## rubidium americium bromide Rb2AmBr6 (C2/m, No. 12)
r2SCAN+rVV10 results
Rb 4p PDOS per atom integrated over occupied states: 6.0
centroid of the occupied Rb 4p PDOS (E_VBM = 0): -9.68 eV
Am 6d PDOS per atom integrated over occupied states: 2.2
Am 5f PDOS per atom integrated over occupied states: 6.1
centroid of the occupied Am 5f PDOS (E_VBM = 0): -1.33 eV
Br 4p PDOS per atom integrated over occupied states: 5.4

## CsBaPaS4 (I4mm)
r2SCAN+rVV10 results
Cs 5p PDOS per atom integrated over occupied states: 6.0
centroid of the occupied Cs 5p PDOS (E_VBM = 0): -7.22 eV
Ba 5p PDOS per atom integrated over occupied states: 6.0
centroid of the occupied Ba 5p PDOS (E_VBM = 0): -12.73 eV
Pa 6d PDOS per atom integrated over occupied states: 2.9
Pa 5f PDOS per atom integrated over occupied states: 1.7

## intermetallic Sc3TiGa12 (P4/mmm, No. 123)
r2SCAN meta-GGA results
Ga 4p PDOS per atom integrated over occupied states: 2.1
centre of gravity of the occupied Ga 4p states with respect to the Fermi energy: -4.08 eV

## intermetallic Ti2WSn (P4/mmm, No. 123)
r2SCAN meta-GGA results
Ti 3d PDOS per atom integrated over occupied states: 2.9
centre of gravity of the occupied Ti 3d states with respect to the Fermi energy: -1.90 eV
W 5d PDOS per atom integrated over occupied states: 5.2
centre of gravity of the occupied W 5d states with respect to the Fermi energy: -2.06 eV
Sn 5s PDOS per atom integrated over occupied states: 1.3
centre of gravity of the occupied Sn 5s states with respect to the Fermi energy: -8.51 eV

## intermetallic LaMg4 (I4/m, No. 87)
r2SCAN meta-GGA results
La 5d PDOS per atom integrated over occupied states: 3.4
centre of gravity of the occupied La 5d states with respect to the Fermi energy: -1.38 eV
La 4f PDOS per atom integrated over occupied states: 0.1
centre of gravity of the occupied La 4f states with respect to the Fermi energy: -0.82 eV

## GaC3H7S2 (P-1, No. 2)
r2SCAN+rVV10 results
Ga 4s PDOS per atom integrated over occupied states: 1.0
centroid of the occupied Ga 4s PDOS (E_VBM = 0): -6.57 eV
Ga 4p PDOS per atom integrated over occupied states: 1.6
C 2p PDOS per atom integrated over occupied states: 3.4
centroid of the occupied C 2p PDOS (E_VBM = 0): -4.89 eV
H 1s PDOS per atom integrated over occupied states: 0.7

## CaAcInBr6 (P-31c)
r2SCAN+rVV10 results
In 5s PDOS per atom integrated over occupied states: 2.0
centroid of the occupied In 5s PDOS (E_VBM = 0): -2.20 eV
In 5p PDOS per atom integrated over occupied states: 0.8
Ac 6d PDOS per atom integrated over occupied states: 1.6
Ac 5f PDOS per atom integrated over occupied states: 0.4
centroid of the occupied Ac 5f PDOS (E_VBM = 0): -2.17 eV

## intermetallic ZrAl2 (P6_3/mmc, No. 194)
r2SCAN meta-GGA results
Zr 4d PDOS per atom integrated over occupied states: 3.2
centre of gravity of the occupied Zr 4d states with respect to the Fermi energy: -1.72 eV
Al 3p PDOS per atom integrated over occupied states: 2.3
centre of gravity of the occupied Al 3p states with respect to the Fermi energy: -3.72 eV

## SrVH2O (I4/mcm)
r2SCAN meta-GGA results
V 3d PDOS per atom integrated over occupied states: 3.8
centroid of the occupied V 3d PDOS (E_VBM = 0): -1.52 eV
O 2p PDOS per atom integrated over occupied states: 5.2
centroid of the occupied O 2p PDOS (E_VBM = 0): -3.99 eV
H 1s PDOS per atom integrated over occupied states: 1.4
centroid of the occupied H 1s PDOS (E_VBM = 0): -5.05 eV

## indium tin bromide InSnBr3 (R-3, No. 148)
r2SCAN+rVV10 results
In 5s PDOS per atom integrated over occupied states: 1.8
centroid of the occupied In 5s PDOS (E_VBM = 0): -2.55 eV
In 5p PDOS per atom integrated over occupied states: 0.9
Sn 5s PDOS per atom integrated over occupied states: 1.9
centroid of the occupied Sn 5s PDOS (E_VBM = 0): -5.31 eV
Sn 5p PDOS per atom integrated over occupied states: 1.5

## Cu2Cr2O7 (C2/c)
r2SCAN+U results
Cu 3d PDOS per atom integrated over occupied states: 9.2
centroid of the occupied Cu 3d PDOS (E_VBM = 0): -4.10 eV
Cr 3d PDOS per atom integrated over occupied states: 3.9
centroid of the occupied Cr 3d PDOS (E_VBM = 0): -4.99 eV
O 2p PDOS per atom integrated over occupied states: 4.8
centroid of the occupied O 2p PDOS (E_VBM = 0): -4.47 eV

## lithium neodymium promethium selenide Li3Nd2PmSe6 (C2/m, No. 12)
r2SCAN meta-GGA results
Nd 5d PDOS per atom integrated over occupied states: 1.8
Pm 5d PDOS per atom integrated over occupied states: 1.8
Se 4p PDOS per atom integrated over occupied states: 4.8
centroid of the occupied Se 4p PDOS (E_VBM = 0): -1.76 eV

## potassium thallium silver iodide KTlAgI3 (P2_1/m, No. 11)
r2SCAN+rVV10 results
K 3p PDOS per atom integrated over occupied states: 6.0
centroid of the occupied K 3p PDOS (E_VBM = 0): -12.69 eV
Tl 6s PDOS per atom integrated over occupied states: 2.0
centroid of the occupied Tl 6s PDOS (E_VBM = 0): -3.79 eV
Tl 6p PDOS per atom integrated over occupied states: 0.9
Ag 4d PDOS per atom integrated over occupied states: 9.9

## intermetallic MnAl2 (Cmcm, No. 63)
r2SCAN meta-GGA results
Mn 3d PDOS per atom integrated over occupied states: 5.9
centre of gravity of the occupied Mn 3d states with respect to the Fermi energy: -2.53 eV
Al 3p PDOS per atom integrated over occupied states: 2.3
centre of gravity of the occupied Al 3p states with respect to the Fermi energy: -4.23 eV

## intermetallic SmCd2 (P6/mmm, No. 191)
r2SCAN meta-GGA results
Sm 5d PDOS per atom integrated over occupied states: 2.7
centre of gravity of the occupied Sm 5d states with respect to the Fermi energy: -1.66 eV
Cd 4d PDOS per atom integrated over occupied states: 9.9
centre of gravity of the occupied Cd 4d states with respect to the Fermi energy: -8.99 eV

## BiGaTeO6 (P312, No. 149)
r2SCAN meta-GGA results
Ga 4p PDOS per atom integrated over occupied states: 0.7
centroid of the occupied Ga 4p PDOS (E_VBM = 0): -4.41 eV
Te 5s PDOS per atom integrated over occupied states: 0.7
centroid of the occupied Te 5s PDOS (E_VBM = 0): -10.03 eV
Te 5p PDOS per atom integrated over occupied states: 1.3
centroid of the occupied Te 5p PDOS (E_VBM = 0): -5.86 eV